Computed values

Formula & Space group & Method & Volume [Å³/atom] \\
\hline
RuCu3 & Pmmm & LDA & 12 \\